Formula & Symmetry & System & Method & Remark & Result \\
\hline
bare Cu(111) & - & reaction Hf(OtBu)4 → C16H35HfO4* + H* (by C-H scission; Hf(OtBu)4 = tetrakis(tert-butoxo)hafnium) at a full inhibitor layer of aniline (bound by aniline → C6H6N* + ½ H2; 5.4 per nm²), 1.48 nm² cell, gas at 10 Pa & transition-state theory on rev-vdW-DF2//r2SCAN+rVV10 & not checked against measurements; a surface atom is drawn up, over an unknown barrier; from a constrained structure, not a true saddle; the final products' energy is unknown; with estimated vibrations & log10 of the net rate per site in s⁻¹, ignoring competing reactions (150 °C) -37.5; log10 of the net rate per site in s⁻¹, ignoring competing reactions (250 °C) -31.4; log10 of the net rate per site in s⁻¹, ignoring competing reactions (350 °C) -27.2 \\
Dy$_{2}$O$_{3}$ & Ia$\bar{3}$ & phosphorus at the oxygen position (PO) & r2SCAN with HSE06 band edges & such peaks were too low in GaN; this method missed its lab check on levels & emission peak if radiative (hole capture at charge -1) 2.40 eV \\
AlH$_{3}$F adsorbate on Al$_{3}$Ta(110), Al-terminated & - & - & RPBE//rev-vdW-DF2 & the same calculation in rev-vdW-DF2 missed its lab check; some starts fell apart, so it may be short-lived & formation energy (against Al(s), HF(g) and H2(g)) -1.89 eV \\
reaction TiCp(NH)* → TiCpN* + H* on N/Ti-terminated TiN(100) & - & - & harmonic transition-state theory on RPBE//rev-vdW-DF2 & the barrier may be too low, as DFT didn't follow the whole path & log10 of the forward rate constant in s⁻¹ (200 °C) 1.0; log10 of the forward rate constant in s⁻¹ (300 °C) 3.0; log10 of the forward rate constant in s⁻¹ (400 °C) 4.4; log10 of the backward rate constant in s⁻¹ (300 °C, per site at unit coverages) 10.8 \\
tin-doped monoclinic ZrO$_{2}$, S.G. P21/c, 3.12% cation-site doping, 3.12% of O sites vacant and uncompensated & - & zero pressure, one Zr$_{31}$SnO$_{62}$ SQS & r2SCAN+rVV10 & - & effective coordination number of Sn 2.2; mean bond length of Sn 2.287 Å; effective coordination number of Zr 6.6; mean bond length of Zr 2.138 Å; effective coordination number of O 3.4; mean bond length of O 2.140 Å \\
Li$_{2}$AuSn$_{2}$ & I4$_{1}$/amd & crystal structure from r2SCAN & PBEsol + Boltzmann transport with a constant mean free path & the same calculation in r2SCAN missed its lab check & apparent carrier density from the size of the mean Hall coefficient at 295 K 1.05 ×10²² cm⁻³; Hall mobility at 295 K per nm of mean free path 3.20 cm²/(V s) \\
gas-phase dissociative ionization e⁻ + SiPh(OMe)3 → Si(OMe)3⁺ + Ph + 2 e⁻ & - & - & r2SCAN-D4//ωB97X-D3(BJ) & not checked against measurements & thermochemical threshold energy at 0 K 10.43 eV \\
amorphous InGaZnO4 (cooled at 3 K/ps) & - & O atom (neighbours Ga at 1.78 Å (which has 4 O), Zn at 1.92 Å (4 O), Zn at 1.95 Å (5 O); 2.55 Å from the defect) at an O vacancy holding one H (charge -1; as H on metal; the missing O was bonded to 2 In, 1 Ga and 1 Zn; nearest metals Zn at 1.7 Å, Ga at 1.7 Å, In at 2.0 Å, In at 2.3 Å and Zn at 3.2 Å) & HSE06 ΔSCF on r2SCAN geometries & not checked against measurements; a learned potential made the glass; it may ionize in a larger cell; metals trap two of the electrons, and in HSE06 such forms are almost never as stable as charge +1; without the cell's charged background, about 0.2 eV higher per unit of positive charge & core-level O 1s binding-energy shift (relative to its element's mean in the defect-free film) -0.59 eV \\
amorphous 1:3:2 indium-gallium-zinc oxide & - & Ga atom (with a share of the trapped electrons; neighbours O at 1.88, 1.90 and 1.94 Å; nearest metal Ga at 2.51 Å; 1.44 Å from the defect) at an O vacancy (charge 0; the missing O was bonded to 1 In and 3 Ga; nearest metals Ga at 1.4 Å, Ga at 1.5 Å, Ga at 2.4 Å, In at 2.4 Å and Ga at 3.2 Å) & r2SCAN meta-GGA & a learned potential made the glass & gain of s electrons in the atom's sphere (relative to the same atom without the defect) 0.07 \\
monoclinic Ga2O3 & - & Tc-for-Ga substitution, 6-fold O-coordinated Ga site, mean distance 2.00 Å, total magnetic moment 2 μB for q = +2 and 3 μB for q = +1 & r2SCAN meta-GGA & this method missed its lab check & transition level above valence band (+2/+1) 0.31 eV; transition level below conduction band (+2/+1) 2.72 eV \\
bare Mo(110) & - & reaction AlEt3 → AlEt2* + Et* (AlEt3 = triethylaluminium), 1.12 nm² cell, gas at 10 Pa & transition-state theory on r2SCAN+rVV10 & this method missed its lab check on sticking probabilities & log10 of the net rate per site in s⁻¹, ignoring competing reactions (150 °C) 4.4; log10 of the net rate per site in s⁻¹, ignoring competing reactions (250 °C) 4.3; log10 of the net rate per site in s⁻¹, ignoring competing reactions (350 °C) 4.1; log10 of the net rate per site in s⁻¹, ignoring competing reactions (450 °C) 3.8 \\
bare Pt(111) & - & one impact of a neutral 6.8 eV Xe atom, incident at 45° from the normal, on a line that passes 0.97 Å from Pt at the top and 1.34 Å from Pt at the top, slab at 0 K, depths below the host's highest atom, negative above it & r2SCAN molecular dynamics & one trajectory, not a mean & depth of the projectile (at 1.3 fs) -4.27 Å; depth of the projectile (at 24 fs) -3.76 Å; depth of the projectile (at 44.4 fs) -3.30 Å; depth of the projectile (at 64.8 fs) -2.83 Å; depth of the projectile (at 85.7 fs) -2.38 Å; depth of the projectile (at 108.2 fs) -1.99 Å \\
the reaction CH3C(O)CC(CH3)O* → CH3C(O)CC(CH2)O* + H* on Ir(211) & - & - & RPBE//rev-vdW-DF2 & not checked against measurements & reaction energy (each species adsorbed separately) 0.61 eV \\
O vacancy in the near-interface region of SiO$_{2}$ on polar-face GaN & - & 0.7 Å into the amorphous SiO2 from interface 1, the Ga face, (0001), of GaN against SiO2, at a site bonded to 2 Ga + 1 Si, Fermi level at the VBM of GaN, against O2 molecules & HSE06 hybrid DFT & one site in one model; not checked against measurements & formation energy (charge +2) 1.09 eV; formation energy (charge +1) 3.11 eV; formation energy (charge 0) 4.61 eV; formation energy (charge -1) 7.97 eV \\
5-layer stack of BN in Ab Ca Bc Cb Bc stacking & - & stacking order: bottom → top, anions: uppercase & rev-vdW-DF2 with spin-orbit coupling & not checked against measurements & mean electrostatic potential at layer 2's atoms minus layer 1's (from the bottom) -108.2 mV; mean electrostatic potential at layer 3's atoms minus layer 2's (from the bottom) -137.0 mV; mean electrostatic potential at layer 4's atoms minus layer 3's (from the bottom) -3.7 mV; mean electrostatic potential at layer 5's atoms minus layer 4's (from the bottom) -28.6 mV \\
gas-phase dissociative electron attachment e⁻ + SnH3(OSiMe3) → SnH2(OSiMe3) + H⁻ & - & - & B2GP-PLYP-D3(BJ)//ωB97X-D3(BJ) & not checked against measurements & thermochemical threshold energy at 0 K 2.56 eV \\
amorphous In-Ga-O with In:Ga = 1:1 & - & In atom (with a share of the trapped electrons; neighbours O at 2.16, 2.20, 2.24, 2.25 and 2.30 Å; nearest metal Ga at 2.95 Å; 3.12 Å from the defect) at an O vacancy holding one H (charge -1; as H on metal; the missing O was bonded to 1 In and 2 Ga; nearest metals Ga at 1.9 Å, Ga at 2.0 Å, In at 2.2 Å, In at 3.1 Å and Ga at 3.2 Å) & r2SCAN ΔSCF & not checked against measurements; a learned potential made the glass; it may ionize in a larger cell; metals trap two of the electrons, and in HSE06 such forms are almost never as stable as charge +1; without the cell's charged background, about 0.2 eV higher per unit of positive charge & core-level In 3d binding-energy shift (relative to its element's mean in the defect-free film) -0.36 eV \\
bare Ru(0001) slab & - & reaction BuNH2 → C4H10N* + H* (by N-H scission; BuNH2 = butylamine), supercell area of 1.01 nm² & RPBE//r2SCAN+rVV10 & not checked against measurements & reaction energy (from the separated reactants to the adsorbed products) -0.34 eV \\
cyclo[CH2CHCHCHCHCH] adsorbed on Si-terminated C54-TiSi2(111) & - & - & RPBE//rev-vdW-DF2 & the same calculation in rev-vdW-DF2 missed its lab check & formation energy (against CH4(g) and H2(g)) 7.88 eV \\
InP & F$\bar{4}$3m & sheared along [110] on (001), cell otherwise free to relax & r2SCAN meta-GGA & not checked against measurements & engineering shear strain at the peak stress 31.5 % \\
C & Fd$\bar{3}$m & copper substitutional (CuC), charge 0, spin 3/2, about Td symmetry, nucleus: C with 4 C at 1.50 to 1.55 Å, 2.56 Å from the atom with the most spin, mean of 12 alike & r2SCAN on HSE06 geometries & in a test radical the isotropic part was over 25% off the all-electron value & isotropic ¹³C hyperfine coupling a -3.26 MHz; axial ¹³C hyperfine coupling b (A∥ = a + 2b) 0.92 MHz \\
gaseous MoO2Cl2⁻ & - & doublet, anion of: dichlorodioxomolybdenum & ωB97X-D3(BJ) & - & zero-point energy 0.228 eV; lowest harmonic wavenumber 112 cm-1; highest harmonic wavenumber 1026 cm-1 \\
wurtzite AlN with Gd on 16.7% of the cation sites & - & (0001) film at +1% biaxial strain, one quasi-random Al40Gd8N48 cell, lowest unconstrained path found for polarization reversal in 48 formula units & DFT (PBEsol) & not checked against measurements & switching barrier 60.9 meV per formula unit \\
near-interface Si dangling bond with three O back-bonds at SiO$_{2}$/Si-strained Si$_{0.5}$Ge$_{0.5}$(001) & - & 3.6 Å into the amorphous SiO2 from interface 2, total charge 0, reaction: Si• + HF → Si-F + H & HISS & one path at one site in one model; the released atom ends up bonded, not free; not checked against measurements & forward barrier 1.21 eV \\